First-principles data

rhombohedral CsRbHCl (R3m) by LDA (VWN) → calculated band gap 2.83 eV